Relaxed structures from a DFT study of K on In's site in InAl3As4 (P-43m)

They can include metastable forms and reference structures, such as a clean host or a free molecule. Learned potentials proposed many of the starting structures, and made any amorphous part.

A periodic cell (Al18As24In5K, charge -1, net moment 1 μB), relaxed in DD-RSH-CAM:
48
Lattice="-5.7807 -5.7807 5.7807 -5.7807 5.7807 5.7807 -5.7807 0 -11.5614" pbc="T T T"
As -7.308 1.435 -7.326
Al -8.726 2.855 -5.878
Al -8.606 -2.808 -5.842
In -5.733 0.025 -5.832
K -11.191 -5.541 -5.48
As -7.244 -1.45 -4.297
As -10.084 1.506 -4.297
As -9.652 -3.838 -3.848
Al -5.782 -2.877 -2.893
Al -8.693 0.02 -2.918
Al -2.88 0.026 -2.893
Al -11.666 2.858 -2.935
Al -5.803 2.889 -2.921
Al -11.651 -2.81 -2.83
As -7.254 -4.269 -1.463
As -10.079 -1.455 -1.481
As -4.255 -1.532 -1.534
As -13.101 1.438 -1.502
As -7.298 1.503 -1.532
As -10.092 4.224 -1.546
In -5.773 -0.025 -0.063
Al -8.677 -2.864 0
In -11.595 0.012 0.049
Al -8.69 2.876 -0.023
As -4.287 1.461 1.441
As -10.057 -4.263 1.479
As -13.119 -1.543 1.466
As -7.283 -1.48 1.474
As -10.069 1.511 1.511
As -7.328 4.242 1.495
Al -2.915 -0.088 2.814
Al -5.782 2.84 2.843
Al -5.86 -2.934 2.886
Al -8.683 -0.012 2.882
Al -14.388 -0.044 2.966
As -7.311 -4.3 4.242
As -4.282 4.165 4.173
As -10.094 -1.504 4.252
As -4.323 -1.518 4.254
As -7.311 1.493 4.255
Al -8.679 -2.941 5.692
In -11.566 -0.043 5.818
In -5.797 -0.003 5.755
Al -8.69 2.856 5.803
As -7.312 -1.512 7.222
As -10.091 1.472 7.296
As -7.345 4.202 7.269
Al -8.727 -0.085 8.657

A periodic cell (Al18As24In5K), relaxed in DD-RSH-CAM with forces of up to 0.11 eV/Å left:
48
Lattice="-5.7807 -5.7807 5.7807 -5.7807 5.7807 5.7807 -5.7807 0 -11.5614" pbc="T T T"
As -7.325 1.437 -7.305
Al -8.655 -2.784 -5.8
In -5.739 0.02 -5.784
Al -8.689 2.798 -5.783
As -7.281 -1.445 -4.266
As -10.142 1.525 -4.256
As -9.781 -3.869 -3.871
Al -5.8 -2.865 -2.875
Al -8.716 0.037 -2.896
Al -11.729 2.933 -2.939
Al -5.832 2.898 -2.901
Al -11.692 -2.803 -2.809
Al -2.863 0.072 -2.825
As -7.28 -4.25 -1.452
As -10.078 -1.462 -1.468
As -4.253 -1.519 -1.525
As -13.128 1.475 -1.476
As -7.322 1.515 -1.506
As -10.125 4.231 -1.532
In -5.79 -0.029 -0.051
Al -8.698 -2.87 0.038
K -16.471 0.006 0.039
In -11.597 0.028 0.044
Al -8.713 2.897 -0.009
As -1.446 -1.409 1.383
As -4.268 1.472 1.444
As -10.072 -4.26 1.528
As -13.148 -1.493 1.491
As -7.296 -1.478 1.497
As -10.08 1.525 1.527
As -7.362 4.295 1.499
Al -2.891 -0.087 2.803
Al -5.911 2.784 2.776
Al -5.906 -2.943 2.936
Al -8.709 -0.013 2.891
Al -14.443 -0.008 2.998
As -4.053 3.905 3.888
As -4.323 -1.516 4.237
As -10.098 -1.515 4.264
As -7.358 1.499 4.286
As -7.188 -4.403 4.384
Al -8.653 -2.964 5.674
In -5.785 0.013 5.73
In -11.563 -0.031 5.81
Al -8.665 2.936 5.843
As -7.31 -1.514 7.205
As -10.12 1.527 7.288
Al -8.674 0.013 8.573

A periodic cell (Al18As24In5K), relaxed in DD-RSH-CAM:
48
Lattice="-5.7807 -5.7807 5.7807 -5.7807 5.7807 5.7807 -5.7807 0 -11.5614" pbc="T T T"
As -7.307 1.429 -7.3
Al -8.641 -2.771 -5.801
In -5.728 0.024 -5.778
Al -8.674 2.782 -5.773
As -7.268 -1.437 -4.261
As -10.135 1.516 -4.254
As -9.772 -3.869 -3.874
Al -5.799 -2.869 -2.872
Al -8.718 0.03 -2.887
Al -11.716 2.923 -2.931
Al -5.833 2.897 -2.897
Al -11.69 -2.792 -2.805
Al -2.874 0.062 -2.838
As -10.094 -1.457 -1.461
As -4.268 -1.513 -1.524
As -13.134 1.478 -1.477
As -7.323 1.512 -1.503
As -10.12 4.238 -1.528
As -7.269 -4.255 -1.44
Al -8.695 -2.862 0.03
K -16.546 0 0.027
In -11.6 0.034 0.047
In -5.798 -0.032 -0.049
Al -8.717 2.894 -0.009
As -1.461 -1.437 1.399
As -10.069 -4.247 1.525
As -13.144 -1.494 1.491
As -7.301 -1.478 1.504
As -10.087 1.526 1.526
As -4.288 1.469 1.451
As -7.357 4.296 1.487
Al -2.893 -0.082 2.804
Al -5.921 2.778 2.772
Al -5.892 -2.932 2.927
Al -8.715 -0.011 2.891
Al -14.43 -0.011 3.005
As -4.033 3.886 3.877
As -4.31 -1.514 4.236
As -10.096 -1.519 4.262
As -7.358 1.494 4.288
As -7.218 -4.372 4.355
Al -8.666 -2.959 5.69
In -5.772 0.012 5.726
In -11.548 -0.028 5.811
Al -8.675 2.933 5.831
As -7.299 -1.507 7.198
As -10.107 1.529 7.292
Al -8.659 0.017 8.56

A periodic cell (Al18As24In5K, charge +1, net moment 1 μB), relaxed in DD-RSH-CAM:
48
Lattice="-5.7807 -5.7807 5.7807 -5.7807 5.7807 5.7807 -5.7807 0 -11.5614" pbc="T T T"
As -7.562 1.771 -7.474
As -9.36 3.577 -7.532
As -9.988 -1.501 -7.289
Al -8.776 -2.952 -5.676
In -5.842 0.021 -5.679
Al -8.645 2.864 -5.335
As -10.22 -4.407 -4.369
As -12.919 -1.486 -4.405
As -12.917 4.394 -4.376
As -7.375 -1.484 -4.245
As -10.159 1.465 -4.109
Al -11.476 -2.884 -2.988
Al -5.809 -2.879 -2.879
Al -14.217 -0.074 -2.929
Al -2.972 -0.053 -2.897
Al -8.723 -0.01 -2.792
Al -11.696 2.96 -2.848
As -7.323 -4.231 -1.468
As -4.261 -1.587 -1.469
As -7.36 1.565 -1.474
As -10.132 4.35 -1.49
As -10.104 -1.525 -1.448
As -13.106 1.51 -1.423
In -5.846 -0.044 -0.116
Al -8.687 -2.864 0.039
In -11.576 0.011 0.033
Al -8.716 2.961 0.065
As -4.277 1.384 1.366
As -10.106 -4.223 1.541
As -7.288 -1.478 1.521
As -10.075 1.526 1.53
As -7.221 4.27 1.585
As -13.033 -1.4 1.686
Al -2.876 -0.093 2.759
Al -5.714 2.683 2.82
Al -5.712 -2.832 2.868
Al -8.665 0.042 2.913
Al -14.558 0.129 2.911
Al -11.567 -2.85 2.996
As -7.57 -3.987 4.036
As -10.069 -1.428 4.318
As -7.306 1.562 4.307
In -5.694 0.073 5.677
Al -8.723 -2.807 5.833
In -11.605 0.053 5.808
Al -8.617 2.922 5.943
As -10.026 1.406 7.376
K -11.34 -0.223 10.643

A periodic cell (Al18As24In5K, charge -2), relaxed in HSE06:
48
Lattice="-5.7807 -5.7807 5.7807 -5.7807 5.7807 5.7807 -5.7807 0 -11.5614" pbc="T T T"
As -7.312 1.457 -7.333
Al -8.726 2.863 -5.87
Al -8.643 -2.831 -5.784
In -5.741 0.048 -5.84
K -11.258 -5.411 -5.48
As -7.23 -1.418 -4.319
As -10.087 1.505 -4.285
As -9.591 -3.788 -3.788
Al -5.827 -2.867 -2.87
Al -8.706 -0.006 -2.907
Al -2.913 0.023 -2.902
Al -11.669 2.858 -2.914
Al -5.812 2.898 -2.916
Al -11.593 -2.839 -2.848
As -4.281 -1.522 -1.512
As -13.109 1.453 -1.473
As -7.312 1.505 -1.526
As -10.092 4.23 -1.535
As -7.256 -4.303 -1.429
As -10.123 -1.422 -1.437
Al -8.688 -2.855 -0.015
In -5.78 0.006 -0.048
Al -8.701 2.884 -0.007
In -11.603 0.044 0.083
As -10.07 -4.251 1.472
As -13.126 -1.531 1.483
As -7.288 -1.46 1.465
As -10.08 1.535 1.549
As -4.284 1.47 1.46
As -7.322 4.243 1.514
Al -2.908 -0.096 2.831
Al -5.862 -2.912 2.881
Al -14.434 -0.007 2.942
Al -8.694 -0.009 2.895
Al -5.768 2.852 2.877
As -7.365 -4.26 4.195
As -4.319 4.204 4.238
As -10.119 -1.486 4.277
As -4.327 -1.515 4.27
As -7.314 1.492 4.273
Al -8.692 -2.924 5.698
In -5.802 -0.01 5.775
Al -8.692 2.863 5.823
In -11.567 -0.013 5.855
As -7.31 -1.521 7.242
As -10.074 1.469 7.327
As -7.326 4.212 7.265
Al -8.717 -0.1 8.694

A periodic cell (Al18As24In5K, charge -2), relaxed in DD-RSH-CAM:
48
Lattice="-5.7807 -5.7807 5.7807 -5.7807 5.7807 5.7807 -5.7807 0 -11.5614" pbc="T T T"
As -7.308 1.457 -7.342
Al -8.727 2.857 -5.877
Al -8.645 -2.83 -5.785
In -5.747 0.05 -5.828
K -11.253 -5.4 -5.479
As -7.234 -1.428 -4.308
As -10.086 1.511 -4.286
As -9.579 -3.78 -3.775
Al -5.819 -2.87 -2.868
Al -8.709 -0.004 -2.909
Al -2.908 0.016 -2.904
Al -11.668 2.863 -2.918
Al -5.813 2.895 -2.919
Al -11.591 -2.834 -2.848
As -4.28 -1.518 -1.51
As -13.121 1.462 -1.485
As -7.315 1.504 -1.529
As -10.098 4.237 -1.535
As -7.256 -4.301 -1.435
As -10.123 -1.415 -1.435
Al -8.688 -2.855 -0.021
In -5.787 0.006 -0.04
Al -8.704 2.884 -0.014
In -11.616 0.049 0.087
As -10.059 -4.248 1.478
As -13.135 -1.543 1.48
As -7.298 -1.469 1.473
As -10.076 1.536 1.546
As -4.28 1.477 1.463
As -7.322 4.234 1.511
Al -2.905 -0.095 2.826
Al -5.863 -2.917 2.882
Al -14.429 -0.012 2.94
Al -8.696 -0.008 2.898
Al -5.769 2.852 2.88
As -7.363 -4.27 4.198
As -4.327 4.208 4.244
As -10.12 -1.49 4.273
As -4.324 -1.522 4.262
As -7.311 1.489 4.274
Al -8.69 -2.924 5.696
In -5.801 -0.016 5.779
Al -8.688 2.867 5.819
In -11.566 -0.012 5.858
As -7.315 -1.528 7.247
As -10.064 1.476 7.332
As -7.316 4.222 7.253
Al -8.719 -0.104 8.695
